Relaxed structures from a DFT study of interstitial Li at the Ga core of the 30° Shockley partial in GaAs (F-43m)

They can include metastable forms and reference structures, such as a clean host or a free molecule. Learned potentials proposed many of the starting structures, and made any amorphous part.

The defect in the perfect supercell (As288Ga288Li), relaxed in r2SCAN:
577
Lattice="20.8284 -19.6372 0 20.8284 19.6372 0 0 0 16.0337" pbc="T T T"
As 20.831 -17.18 0
Ga 23.146 -16.363 0.001
As 16.201 -13.906 0
As 23.143 -13.909 0
Ga 18.515 -13.089 0
Ga 25.457 -13.093 0.001
As 11.571 -10.635 -0.001
As 18.514 -10.636 -0.001
As 25.455 -10.638 0
Ga 13.886 -9.817 0
Ga 20.828 -9.818 0
Ga 27.767 -9.822 0.002
As 13.886 -7.364 -0.001
As 20.827 -7.365 0
As 27.765 -7.366 0.001
Ga 9.258 -6.545 0
Ga 16.2 -6.546 0
Ga 23.14 -6.546 0.001
Ga 30.075 -6.55 0.009
As 9.259 -4.092 -0.001
As 16.2 -4.092 -0.001
As 23.14 -4.092 0
As 30.07 -4.094 0.002
As 37.038 -4.092 0.014
Ga 4.634 -3.272 0
Ga 11.572 -3.274 0
Ga 18.512 -3.274 0
Ga 25.45 -3.271 0.002
As 4.631 -0.818 0
As 11.572 -0.82 -0.001
As 18.513 -0.82 0
As 25.453 -0.817 0.001
As 32.397 -0.802 0.002
As 39.347 -0.813 0.003
Ga 0.007 0.005 0.001
Ga 6.946 -0.001 0
Ga 13.886 -0.003 0
Ga 20.826 -0.001 0.001
Ga 27.764 0.005 0.004
Ga 34.714 0.013 0.01
As 6.944 2.453 0
As 13.886 2.452 0
As 20.828 2.453 0
As 27.768 2.458 0.001
As 34.714 2.463 0.001
Ga 9.258 3.269 0.001
Ga 16.2 3.268 0.001
Ga 23.14 3.273 0.001
Ga 30.08 3.279 0.002
Ga 37.03 3.279 0.002
As 9.256 5.724 0
As 16.201 5.723 0.001
As 23.142 5.727 0
As 30.084 5.731 0
Ga 11.569 6.538 0.001
Ga 18.515 6.541 0.001
Ga 25.456 6.547 0
Ga 32.398 6.549 0
As 11.568 8.995 0.003
As 18.517 8.997 0.002
As 25.458 9.001 -0.001
Ga 13.881 9.806 0.007
Ga 20.832 9.816 0.001
Ga 27.771 9.82 0
As 13.892 12.264 0.017
As 20.833 12.272 0.002
As 27.772 12.274 -0.001
Ga 16.204 13.09 0.007
Ga 23.148 13.092 0
As 23.148 15.546 0.001
Ga 18.524 16.374 0.007
Ga 32.361 -3.245 0.058
Ga 19.674 -16.361 2.005
As 19.672 -13.908 2.004
As 26.614 -13.911 2.004
Ga 15.042 -13.088 2.005
Ga 21.986 -13.091 2.005
As 15.043 -10.635 2.004
As 21.985 -10.637 2.004
As 28.925 -10.64 2.005
Ga 10.414 -9.817 2.004
Ga 17.357 -9.818 2.004
Ga 24.298 -9.819 2.005
As 10.415 -7.364 2.003
As 17.357 -7.364 2.004
As 24.297 -7.365 2.005
As 31.238 -7.368 2.007
Ga 12.729 -6.546 2.004
Ga 19.67 -6.546 2.004
Ga 26.608 -6.546 2.006
Ga 33.547 -6.549 2.013
As 5.788 -4.091 2.004
As 12.729 -4.092 2.004
As 19.67 -4.092 2.004
As 26.608 -4.091 2.006
As 33.561 -4.093 2.014
Ga 8.103 -3.273 2.004
Ga 15.043 -3.274 2.004
Ga 21.982 -3.273 2.005
Ga 28.916 -3.268 2.011
Ga 35.872 -3.262 2.012
As 1.161 -0.817 2.004
As 8.102 -0.82 2.004
As 15.043 -0.82 2.004
As 21.983 -0.819 2.004
As 28.924 -0.815 2.006
As 35.873 -0.812 2.007
Ga 3.476 0.001 2.004
Ga 10.416 -0.002 2.004
Ga 17.356 -0.002 2.005
Ga 24.295 0.002 2.006
Ga 31.233 0.011 2.011
Ga 38.189 0.008 2.007
As 3.473 2.455 2.004
As 10.415 2.452 2.004
As 17.357 2.453 2.004
As 24.298 2.455 2.004
As 31.24 2.461 2.005
As 38.187 2.459 2.004
Ga 5.788 3.272 2.005
Ga 12.729 3.268 2.005
Ga 19.67 3.271 2.005
Ga 26.61 3.276 2.006
Ga 33.554 3.28 2.006
As 12.729 5.724 2.004
As 19.672 5.726 2.004
As 26.613 5.729 2.004
As 33.556 5.731 2.004
Ga 8.099 6.542 2.005
Ga 15.042 6.539 2.006
Ga 21.986 6.545 2.005
Ga 28.926 6.549 2.005
As 15.044 8.995 2.006
As 21.987 8.999 2.004
As 28.928 9.002 2.003
Ga 10.409 9.813 2.007
Ga 17.358 9.815 2.005
Ga 24.301 9.819 2.004
As 17.36 12.272 2.007
As 24.302 12.273 2.004
Ga 19.675 13.092 2.005
Ga 26.616 13.092 2.004
As 19.676 15.547 2.006
Ga 21.991 16.367 2.005
As 20.831 -17.181 4.008
Ga 23.145 -16.363 4.008
As 16.2 -13.907 4.008
As 23.143 -13.909 4.008
Ga 18.515 -13.089 4.008
Ga 25.457 -13.092 4.009
As 11.571 -10.635 4.008
As 18.514 -10.636 4.008
As 25.455 -10.638 4.008
Ga 13.886 -9.817 4.008
Ga 20.828 -9.818 4.009
Ga 27.768 -9.821 4.009
As 13.886 -7.364 4.008
As 20.827 -7.364 4.008
As 27.767 -7.365 4.009
Ga 9.258 -6.546 4.008
Ga 16.2 -6.546 4.008
Ga 23.139 -6.545 4.009
Ga 30.077 -6.546 4.01
As 9.259 -4.092 4.008
As 16.2 -4.092 4.008
As 23.139 -4.091 4.009
As 30.081 -4.091 4.009
As 37.031 -4.09 4.009
Ga 4.633 -3.272 4.008
Ga 11.573 -3.274 4.008
Ga 18.513 -3.274 4.009
Ga 25.45 -3.271 4.01
Ga 32.389 -3.265 4.011
As 4.631 -0.818 4.008
As 11.573 -0.82 4.008
As 18.514 -0.82 4.008
As 25.453 -0.817 4.009
As 32.398 -0.813 4.009
As 39.346 -0.815 4.008
Ga 0.005 0.004 4.008
Ga 6.946 -0.001 4.008
Ga 13.886 -0.003 4.008
Ga 20.826 0 4.009
Ga 27.764 0.005 4.01
Ga 34.711 0.009 4.009
As 6.944 2.453 4.008
As 13.886 2.452 4.008
As 20.828 2.454 4.008
As 27.768 2.457 4.009
As 34.714 2.46 4.008
Ga 9.258 3.27 4.008
Ga 16.2 3.269 4.009
Ga 23.14 3.273 4.009
Ga 30.08 3.279 4.01
Ga 37.029 3.278 4.008
As 9.257 5.724 4.008
As 16.201 5.724 4.008
As 23.142 5.727 4.008
As 30.084 5.731 4.008
Ga 11.57 6.54 4.008
Ga 18.514 6.543 4.008
Ga 25.456 6.547 4.009
Ga 32.398 6.549 4.009
As 11.57 8.996 4.008
As 18.516 8.999 4.007
As 25.458 9.001 4.008
Ga 13.883 9.814 4.009
Ga 20.83 9.818 4.008
Ga 27.771 9.82 4.008
As 13.886 12.27 4.008
As 20.831 12.273 4.008
As 27.773 12.273 4.008
Ga 16.199 13.092 4.009
Ga 23.146 13.092 4.008
As 23.146 15.546 4.008
Ga 18.518 16.369 4.009
Ga 19.674 -16.361 6.012
As 19.672 -13.908 6.012
As 26.614 -13.911 6.012
Ga 15.042 -13.089 6.012
Ga 21.986 -13.09 6.012
As 15.043 -10.636 6.012
As 21.985 -10.637 6.012
As 28.926 -10.64 6.012
Ga 10.414 -9.818 6.013
Ga 17.357 -9.818 6.013
Ga 24.298 -9.819 6.013
As 10.415 -7.364 6.012
As 17.357 -7.364 6.012
As 24.297 -7.364 6.012
As 31.238 -7.369 6.01
Ga 33.548 -6.551 6.007
Ga 12.729 -6.546 6.013
Ga 19.67 -6.546 6.013
Ga 26.608 -6.545 6.012
As 5.788 -4.091 6.011
As 12.73 -4.093 6.012
As 19.67 -4.092 6.012
As 26.608 -4.091 6.012
As 33.562 -4.095 6.005
Ga 8.103 -3.273 6.013
Ga 15.043 -3.275 6.013
Ga 21.982 -3.272 6.013
Ga 28.917 -3.268 6.009
Ga 35.873 -3.262 6.007
As 1.161 -0.817 6.011
As 8.102 -0.82 6.012
As 15.043 -0.821 6.012
As 21.984 -0.818 6.013
As 28.924 -0.815 6.013
As 35.874 -0.812 6.01
Ga 3.476 0.001 6.012
Ga 10.416 -0.003 6.013
Ga 17.356 -0.003 6.013
Ga 24.295 0.002 6.013
Ga 31.234 0.009 6.009
Ga 38.19 0.008 6.01
As 3.473 2.455 6.012
As 10.415 2.452 6.012
As 17.357 2.452 6.012
As 24.298 2.456 6.013
As 31.24 2.46 6.012
As 38.187 2.459 6.011
Ga 5.787 3.272 6.012
Ga 12.728 3.268 6.012
Ga 19.67 3.271 6.013
Ga 26.61 3.276 6.013
Ga 33.554 3.279 6.012
As 12.729 5.723 6.011
As 19.672 5.726 6.011
As 26.613 5.729 6.012
As 33.556 5.73 6.012
Ga 8.099 6.542 6.012
Ga 15.042 6.539 6.012
Ga 21.985 6.545 6.013
Ga 28.926 6.548 6.013
As 15.044 8.996 6.01
As 21.987 8.999 6.011
As 28.928 9.001 6.012
Ga 10.409 9.812 6.01
Ga 17.358 9.815 6.011
Ga 24.301 9.819 6.012
As 17.36 12.271 6.009
As 24.302 12.273 6.011
Ga 19.675 13.093 6.011
Ga 26.617 13.092 6.012
As 19.676 15.547 6.01
Ga 21.991 16.367 6.011
As 20.831 -17.18 8.015
Ga 23.145 -16.363 8.016
As 16.2 -13.907 8.016
As 23.143 -13.909 8.016
Ga 18.515 -13.089 8.016
Ga 25.457 -13.092 8.017
As 11.571 -10.636 8.016
As 18.515 -10.636 8.016
As 25.455 -10.638 8.016
Ga 13.885 -9.818 8.017
Ga 20.828 -9.818 8.017
Ga 27.767 -9.822 8.016
As 13.886 -7.364 8.016
As 20.828 -7.364 8.017
As 27.765 -7.366 8.016
Ga 30.076 -6.551 8.009
Ga 9.259 -6.546 8.017
Ga 16.2 -6.546 8.017
Ga 23.14 -6.545 8.017
As 9.259 -4.092 8.016
As 16.2 -4.093 8.016
As 23.14 -4.091 8.017
As 30.07 -4.095 8.017
As 37.038 -4.094 8.003
Ga 4.634 -3.272 8.016
Ga 11.573 -3.275 8.017
Ga 18.513 -3.274 8.017
Ga 25.451 -3.27 8.017
Ga 32.362 -3.246 7.962
As 4.631 -0.818 8.016
As 11.572 -0.821 8.016
As 18.514 -0.82 8.017
As 25.453 -0.817 8.017
As 32.398 -0.803 8.017
As 39.347 -0.813 8.013
Ga 0.007 0.005 8.015
Ga 6.946 -0.001 8.017
Ga 13.886 -0.004 8.017
Ga 20.826 -0.001 8.017
Ga 27.763 0.005 8.016
Ga 34.715 0.011 8.009
As 6.944 2.453 8.016
As 13.886 2.451 8.016
As 20.827 2.454 8.016
As 27.768 2.457 8.017
As 34.714 2.461 8.016
Ga 9.258 3.269 8.017
Ga 16.199 3.267 8.017
Ga 23.14 3.273 8.017
Ga 30.08 3.278 8.016
Ga 37.029 3.278 8.015
As 9.256 5.724 8.016
As 16.201 5.722 8.014
As 23.142 5.727 8.016
As 30.084 5.73 8.016
Ga 11.57 6.536 8.016
Ga 18.515 6.54 8.016
Ga 25.455 6.547 8.017
Ga 32.398 6.548 8.017
As 11.569 8.993 8.013
As 18.517 8.996 8.013
As 25.457 9.001 8.016
Ga 13.881 9.806 8.011
Ga 20.831 9.816 8.016
Ga 27.771 9.819 8.017
As 13.892 12.264 8.003
As 20.834 12.272 8.013
As 27.773 12.273 8.016
Ga 16.204 13.088 8.011
Ga 23.149 13.092 8.016
As 23.148 15.546 8.014
Ga 18.524 16.374 8.011
Ga 19.675 -16.359 10.02
As 19.673 -13.907 10.02
As 26.613 -13.911 10.02
Ga 15.043 -13.089 10.021
Ga 21.987 -13.09 10.021
As 15.043 -10.636 10.02
As 21.986 -10.636 10.021
As 28.924 -10.641 10.02
Ga 10.414 -9.818 10.021
Ga 17.357 -9.818 10.021
Ga 24.299 -9.819 10.021
As 10.415 -7.364 10.02
As 17.357 -7.364 10.021
As 24.298 -7.364 10.021
As 31.226 -7.374 10.019
Ga 33.533 -6.578 9.984
Ga 12.729 -6.546 10.021
Ga 19.67 -6.546 10.021
Ga 26.609 -6.546 10.021
As 5.788 -4.092 10.02
As 12.729 -4.093 10.02
As 19.67 -4.092 10.021
As 26.608 -4.091 10.021
As 33.537 -4.076 9.987
Ga 8.103 -3.274 10.021
Ga 15.043 -3.275 10.021
Ga 21.983 -3.272 10.022
Ga 28.914 -3.264 10.02
Ga 35.894 -3.239 9.985
As 1.161 -0.816 10.019
As 8.102 -0.82 10.02
As 15.043 -0.821 10.02
As 21.984 -0.819 10.021
As 28.921 -0.814 10.022
As 35.873 -0.799 10.019
Ga 3.477 0.002 10.021
Ga 10.416 -0.003 10.021
Ga 17.356 -0.003 10.021
Ga 24.295 0.002 10.022
Ga 31.229 0.011 10.02
Ga 38.194 0.011 10.015
As 3.473 2.455 10.02
As 10.414 2.451 10.02
As 17.357 2.452 10.021
As 24.298 2.455 10.021
As 31.24 2.461 10.02
As 38.188 2.461 10.02
Ga 5.788 3.271 10.021
Ga 12.728 3.266 10.021
Ga 19.67 3.27 10.021
Ga 26.61 3.276 10.022
Ga 33.554 3.278 10.021
As 12.728 5.721 10.02
As 19.672 5.725 10.02
As 26.613 5.729 10.021
As 33.556 5.73 10.021
Ga 8.098 6.54 10.02
Ga 15.043 6.531 10.019
Ga 21.986 6.544 10.021
Ga 28.926 6.548 10.021
As 15.049 8.99 10.011
As 21.987 8.999 10.019
As 28.928 9.001 10.02
Ga 10.408 9.806 10.015
Ga 17.365 9.806 10.02
Ga 24.302 9.819 10.021
As 17.369 12.265 10.008
As 24.303 12.273 10.02
Ga 19.685 13.088 10.02
Ga 26.617 13.092 10.021
As 19.682 15.543 10.011
Ga 21.999 16.369 10.019
As 20.831 -17.178 12.024
Ga 23.147 -16.362 12.025
As 16.2 -13.907 12.024
As 23.143 -13.909 12.025
Ga 18.515 -13.089 12.025
Ga 25.457 -13.093 12.026
As 11.571 -10.636 12.024
As 18.514 -10.636 12.025
As 25.455 -10.638 12.025
Ga 13.885 -9.818 12.025
Ga 20.828 -9.818 12.025
Ga 27.768 -9.822 12.026
As 13.886 -7.364 12.024
As 20.828 -7.364 12.025
As 27.766 -7.367 12.026
Ga 9.258 -6.546 12.025
Ga 16.2 -6.546 12.025
Ga 23.14 -6.545 12.026
Ga 30.075 -6.548 12.026
Li 34.716 -4.914 12.033
As 9.259 -4.092 12.025
As 16.2 -4.093 12.025
As 23.14 -4.092 12.025
As 30.067 -4.094 12.026
As 37.073 -4.075 12.025
Ga 4.635 -3.272 12.025
Ga 11.572 -3.275 12.025
Ga 18.513 -3.274 12.025
Ga 25.45 -3.271 12.026
Ga 32.353 -3.239 12.027
As 4.631 -0.818 12.024
As 11.572 -0.821 12.025
As 18.514 -0.82 12.025
As 25.453 -0.817 12.026
As 32.396 -0.799 12.026
As 39.347 -0.802 12.025
Ga 0.012 0.008 12.025
Ga 6.946 -0.002 12.025
Ga 13.886 -0.004 12.025
Ga 20.826 -0.001 12.026
Ga 27.762 0.006 12.027
Ga 34.713 0.012 12.027
As 6.943 2.452 12.025
As 13.886 2.451 12.025
As 20.828 2.453 12.025
As 27.768 2.458 12.026
As 34.714 2.462 12.025
Ga 9.257 3.267 12.025
Ga 16.2 3.267 12.025
Ga 23.14 3.273 12.026
Ga 30.08 3.278 12.026
Ga 37.03 3.278 12.025
As 9.254 5.722 12.025
As 16.201 5.722 12.025
As 23.142 5.727 12.025
As 30.084 5.73 12.025
Ga 11.568 6.531 12.025
Ga 18.515 6.539 12.025
Ga 25.456 6.547 12.025
Ga 32.398 6.549 12.025
As 11.559 8.99 12.025
As 18.519 8.995 12.024
As 25.458 9.001 12.024
Ga 13.884 9.744 12.026
Ga 20.834 9.815 12.025
Ga 27.771 9.819 12.025
As 13.886 12.225 12.024
As 20.835 12.27 12.024
As 27.773 12.273 12.024
Ga 16.246 13.059 12.025
Ga 23.15 13.092 12.025
As 23.148 15.546 12.024
Ga 18.584 16.391 12.025
Ga 19.676 -16.36 14.03
As 19.672 -13.907 14.029
As 26.613 -13.912 14.029
Ga 15.043 -13.089 14.03
Ga 21.987 -13.09 14.03
As 15.043 -10.636 14.029
As 21.985 -10.637 14.029
As 28.923 -10.642 14.03
Ga 10.414 -9.817 14.029
Ga 17.357 -9.818 14.029
Ga 24.298 -9.819 14.03
As 10.415 -7.364 14.029
As 17.357 -7.364 14.029
As 24.297 -7.365 14.03
As 31.225 -7.372 14.032
Ga 12.729 -6.546 14.029
Ga 19.67 -6.546 14.03
Ga 26.608 -6.546 14.031
As 5.788 -4.091 14.029
As 12.729 -4.092 14.029
As 19.67 -4.092 14.029
As 26.608 -4.092 14.031
Ga 8.103 -3.274 14.03
Ga 15.043 -3.275 14.029
Ga 21.982 -3.273 14.03
Ga 28.914 -3.264 14.034
As 1.162 -0.816 14.03
As 8.102 -0.82 14.029
As 15.043 -0.82 14.029
As 21.984 -0.819 14.03
As 28.922 -0.813 14.031
As 35.874 -0.796 14.033
Ga 3.477 0.002 14.03
Ga 10.416 -0.003 14.03
Ga 17.356 -0.003 14.03
Ga 24.295 0.002 14.031
Ga 31.23 0.011 14.033
Ga 38.195 0.012 14.036
As 3.473 2.455 14.029
As 10.414 2.451 14.029
As 17.357 2.452 14.029
As 24.298 2.455 14.03
As 31.24 2.462 14.03
As 38.188 2.462 14.03
Ga 5.787 3.271 14.03
Ga 12.728 3.266 14.03
Ga 19.67 3.27 14.03
Ga 26.61 3.276 14.031
Ga 33.554 3.279 14.031
As 12.728 5.722 14.03
As 19.672 5.725 14.03
As 26.613 5.729 14.029
As 33.557 5.731 14.029
Ga 8.098 6.54 14.031
Ga 15.043 6.532 14.031
Ga 21.986 6.544 14.03
Ga 28.926 6.549 14.03
As 15.049 8.992 14.039
As 21.988 8.999 14.029
As 28.928 9.002 14.029
Ga 10.407 9.807 14.036
Ga 17.365 9.807 14.03
Ga 24.302 9.819 14.03
As 17.37 12.265 14.042
As 24.303 12.273 14.029
Ga 19.686 13.089 14.03
Ga 26.617 13.092 14.029
As 19.682 15.544 14.039
Ga 21.999 16.369 14.031
Ga 33.533 -6.578 14.07
As 33.534 -4.074 14.068
Ga 35.892 -3.236 14.069
